DFT results

| Compound | Symmetry | Case | Functional | Remark | Result |
|---|---|---|---|---|---|
| zinc blende SiC | - | F_C, most favourable atomic arrangement for each defect charge | hybrid DFT (HSE06) | not checked against measurements | lowest principal value of the elastic dipole (positive if it expands the crystal) (charge +3, Fermi level at the valence band top) 4.6 eV; middle principal value of the elastic dipole (positive if it expands the crystal) (charge +3, Fermi level at the valence band top) 7.6 eV; highest principal value of the elastic dipole (positive if it expands the crystal) (charge +3, Fermi level at the valence band top) 7.6 eV |
| alpha-quartz GeO2 | P3_121 | V_O-Cl_O pair, in the energetically most favorable arrangement on its migration route | hybrid DFT (HSE06) | a rival form or path lies close; not checked against measurements | lowest principal value of the elastic dipole (positive if it expands the crystal) (charge +1, Fermi level at the valence band top) -4.1 eV; middle principal value of the elastic dipole (positive if it expands the crystal) (charge +1, Fermi level at the valence band top) 0.3 eV; highest principal value of the elastic dipole (positive if it expands the crystal) (charge +1, Fermi level at the valence band top) 3.1 eV |
| sinoite (Si2N2O) | - | N_O, most favourable atomic arrangement for each defect charge | DFT (r2SCAN) | the supercell may bias an open shell's anisotropy; not checked against measurements | lowest principal value of the elastic dipole (positive if it expands the crystal) (charge 0) 1.4 eV; middle principal value of the elastic dipole (positive if it expands the crystal) (charge 0) 2.9 eV; highest principal value of the elastic dipole (positive if it expands the crystal) (charge 0) 4.0 eV |
| baddeleyite-type HfO2 | - | C_i, most favourable atomic arrangement for each defect charge | DFT (r2SCAN) | not checked against measurements | lowest principal value of the elastic dipole (positive if it expands the crystal) (charge +2, Fermi level at the valence band top) 3.6 eV; middle principal value of the elastic dipole (positive if it expands the crystal) (charge +2, Fermi level at the valence band top) 8.2 eV; highest principal value of the elastic dipole (positive if it expands the crystal) (charge +2, Fermi level at the valence band top) 13.1 eV |
| β-Si3N4 | - | C_N, most favourable atomic arrangement for each defect charge | DD-r2SCAN | the supercell may bias an open shell's anisotropy; not checked against measurements | lowest principal value of the elastic dipole (positive if it expands the crystal) (charge 0) 1.2 eV; middle principal value of the elastic dipole (positive if it expands the crystal) (charge 0) 9.5 eV; highest principal value of the elastic dipole (positive if it expands the crystal) (charge 0) 9.5 eV |
| bcc Mo | - | V_Mo-Cr_Mo pair, in the energetically most favorable arrangement on its migration route | RPBE | a rival form or path lies close; the same calculation in PBEsol missed its lab check | lowest principal value of the elastic dipole (positive if it expands the crystal) -15.2 eV; middle principal value of the elastic dipole (positive if it expands the crystal) -15.2 eV; highest principal value of the elastic dipole (positive if it expands the crystal) -13.8 eV |
| alpha-Al2O3 | R-3c | C on O's site next to a vacancy of O, in the lowest form on its migration path | DFT (r2SCAN) | a rival form or path lies close; not checked against measurements | lowest principal value of the elastic dipole (positive if it expands the crystal) (charge -2, Fermi level at the valence band top) 4.3 eV; middle principal value of the elastic dipole (positive if it expands the crystal) (charge -2, Fermi level at the valence band top) 21.2 eV; highest principal value of the elastic dipole (positive if it expands the crystal) (charge -2, Fermi level at the valence band top) 23.6 eV |
| monoclinic ZrO2 | P2_1/c | O_i, most favourable atomic arrangement for each defect charge | DFT (r2SCAN) | not checked against measurements | lowest principal value of the elastic dipole (positive if it expands the crystal) (charge 0) 2.5 eV; middle principal value of the elastic dipole (positive if it expands the crystal) (charge 0) 4.6 eV; highest principal value of the elastic dipole (positive if it expands the crystal) (charge 0) 5.9 eV |
| C | Fd-3m | interstitial F, in the lowest form on its migration path | hybrid DFT (HSE06) | the same calculation in r2SCAN missed its lab check | lowest principal value of the elastic dipole (positive if it expands the crystal) (charge +1, Fermi level at the valence band top) 9.2 eV; middle principal value of the elastic dipole (positive if it expands the crystal) (charge +1, Fermi level at the valence band top) 11.4 eV; highest principal value of the elastic dipole (positive if it expands the crystal) (charge +1, Fermi level at the valence band top) 68.8 eV |
| diamond cubic Si | Fd-3m | interstitial Ni, in the lowest form on its migration path | hybrid DFT (HSE06) | a rival form or path lies close; the same calculation in r2SCAN missed its lab check | lowest principal value of the elastic dipole (positive if it expands the crystal) (charge 0) 2.3 eV; middle principal value of the elastic dipole (positive if it expands the crystal) (charge 0) 2.3 eV; highest principal value of the elastic dipole (positive if it expands the crystal) (charge 0) 4.1 eV |
| zinc blende GaAs | - | N_i, in the energetically most favorable arrangement on its migration route | hybrid DFT (HSE06) | the same calculation in r2SCAN missed its lab check | lowest principal value of the elastic dipole (positive if it expands the crystal) (charge 0) -3.3 eV; middle principal value of the elastic dipole (positive if it expands the crystal) (charge 0) 6.5 eV; highest principal value of the elastic dipole (positive if it expands the crystal) (charge 0) 11.7 eV |
| C54 TiSi2 | Fddd | Al on Ti's site next to a vacancy of Ti, in the lowest form on its migration path | DFT-PBEsol | a rival form or path lies close; not checked against measurements | lowest principal value of the elastic dipole (positive if it expands the crystal) -6.1 eV; middle principal value of the elastic dipole (positive if it expands the crystal) -1.0 eV; highest principal value of the elastic dipole (positive if it expands the crystal) 2.4 eV |
| ZrHfO4 | Pc | S_i, chemically ordered alloy, most stable configuration on the diffusion path | hybrid DFT (HSE06) | a rival form or path lies close; not checked against measurements | lowest principal value of the elastic dipole (positive if it expands the crystal) (charge +2, Fermi level at the valence band top) 6.4 eV; middle principal value of the elastic dipole (positive if it expands the crystal) (charge +2, Fermi level at the valence band top) 17.8 eV; highest principal value of the elastic dipole (positive if it expands the crystal) (charge +2, Fermi level at the valence band top) 34.4 eV |
| wurtzite ZnO | P6_3mc | Zn_i, most favourable atomic arrangement for each defect charge | hybrid DFT (HSE06) | not checked against measurements | lowest principal value of the elastic dipole (positive if it expands the crystal) (charge +2, Fermi level at the valence band top) 9.8 eV; middle principal value of the elastic dipole (positive if it expands the crystal) (charge +2, Fermi level at the valence band top) 14.2 eV; highest principal value of the elastic dipole (positive if it expands the crystal) (charge +2, Fermi level at the valence band top) 14.2 eV |
| periclase (MgO) | - | N_i, in the energetically most favorable arrangement on its migration route | DFT (r2SCAN) | the supercell may bias an open shell's anisotropy; not checked against measurements | lowest principal value of the elastic dipole (positive if it expands the crystal) (charge +1, Fermi level at the valence band top) 13.4 eV; middle principal value of the elastic dipole (positive if it expands the crystal) (charge +1, Fermi level at the valence band top) 13.4 eV; highest principal value of the elastic dipole (positive if it expands the crystal) (charge +1, Fermi level at the valence band top) 20.3 eV |
| anatase TiO2 | I41/amd | W on Ti's site next to a vacancy of Ti, in the lowest form on its migration path | DFT-PBEsol | not checked against measurements | lowest principal value of the elastic dipole (positive if it expands the crystal) (charge -2, Fermi level at the valence band top) -1.8 eV; middle principal value of the elastic dipole (positive if it expands the crystal) (charge -2, Fermi level at the valence band top) 8.9 eV; highest principal value of the elastic dipole (positive if it expands the crystal) (charge -2, Fermi level at the valence band top) 12.4 eV |
| zinc-blende GaP | F-43m | O on P's site, in its lowest form at each charge | DFT (r2SCAN) | not checked against measurements | lowest principal value of the elastic dipole (positive if it expands the crystal) (charge -1, Fermi level at the valence band top) -15.2 eV; middle principal value of the elastic dipole (positive if it expands the crystal) (charge -1, Fermi level at the valence band top) -10.9 eV; highest principal value of the elastic dipole (positive if it expands the crystal) (charge -1, Fermi level at the valence band top) 0.5 eV |
| Rh | Fm-3m | W on Rh's site next to a vacancy of Rh, in the lowest form on its migration path | DFT-PBEsol | a rival form or path lies close; this method missed its lab check | lowest principal value of the elastic dipole (positive if it expands the crystal) -5.3 eV; middle principal value of the elastic dipole (positive if it expands the crystal) -5.3 eV; highest principal value of the elastic dipole (positive if it expands the crystal) -5.1 eV |
| wurtzite AlN | P6_3mc | N_i, most favourable atomic arrangement for each defect charge | hybrid DFT (HSE06) | not checked against measurements | lowest principal value of the elastic dipole (positive if it expands the crystal) (charge 0) 11.1 eV; middle principal value of the elastic dipole (positive if it expands the crystal) (charge 0) 12.0 eV; highest principal value of the elastic dipole (positive if it expands the crystal) (charge 0) 20.8 eV |
| alpha-quartz SiO2 | - | vanadium substitutional on Si, most favourable atomic arrangement for each defect charge | DD-r2SCAN | the supercell may bias an open shell's anisotropy; not checked against measurements | lowest principal value of the elastic dipole (positive if it expands the crystal) (charge -1, Fermi level at the valence band top) 0.8 eV; middle principal value of the elastic dipole (positive if it expands the crystal) (charge -1, Fermi level at the valence band top) 2.8 eV; highest principal value of the elastic dipole (positive if it expands the crystal) (charge -1, Fermi level at the valence band top) 7.5 eV |
| rock-salt TiN | Fm-3m | Pd on Ti's site next to a vacancy of Ti, in the lowest form on its migration path | RPBE | a rival form or path lies close; not checked against measurements | lowest principal value of the elastic dipole (positive if it expands the crystal) 2.8 eV; middle principal value of the elastic dipole (positive if it expands the crystal) 6.3 eV; highest principal value of the elastic dipole (positive if it expands the crystal) 7.3 eV |
| beta-Ga2O3 | - | V_O-Ge_Ga pair, most favourable atomic arrangement for each defect charge | hybrid DFT (HSE06) | not checked against measurements | lowest principal value of the elastic dipole (positive if it expands the crystal) (charge +1, Fermi level at the valence band top) -10.7 eV; middle principal value of the elastic dipole (positive if it expands the crystal) (charge +1, Fermi level at the valence band top) -3.7 eV; highest principal value of the elastic dipole (positive if it expands the crystal) (charge +1, Fermi level at the valence band top) 1.9 eV |
| hafnon (HfSiO4) | - | Cu_i, in the energetically most favorable arrangement on its migration route | hybrid DFT (HSE06) | the supercell may bias an open shell's anisotropy; not checked against measurements | lowest principal value of the elastic dipole (positive if it expands the crystal) (charge +2, Fermi level at the valence band top) 7.3 eV; middle principal value of the elastic dipole (positive if it expands the crystal) (charge +2, Fermi level at the valence band top) 11.1 eV; highest principal value of the elastic dipole (positive if it expands the crystal) (charge +2, Fermi level at the valence band top) 15.8 eV |
| zinc blende InP | - | P_i, most favourable atomic arrangement for each defect charge | hybrid DFT (HSE06) | - | lowest principal value of the elastic dipole (positive if it expands the crystal) (charge -1, Fermi level at the valence band top) 6.7 eV; middle principal value of the elastic dipole (positive if it expands the crystal) (charge -1, Fermi level at the valence band top) 9.8 eV; highest principal value of the elastic dipole (positive if it expands the crystal) (charge -1, Fermi level at the valence band top) 13.4 eV |